[HSE06] hydrogen interstitial (H_i) in the vicinity of the bixbyite In2O3(001)–amorphous Al2O3 interface, on the a-Al2O3 side, 0.4 Å from interface 2, bonds: 1 O at charge +1, 1 In at charge -1 (remark: one site in one model; one charge is only metastable; this method missed its lab check): +1/-1 thermodynamic transition level with respect to the VBM of bixbyite In2O3 = 4.20 eV, transition level below conduction band of bixbyite In2O3 (+1/-1) = -1.60 eV, thermodynamic charge-state transition energy (+1/-1) measured from the valence band top of amorphous Al2O3 = 3.75 eV, depth of the (+1/-1) defect level below the conduction band edge of amorphous Al2O3 = 1.68 eV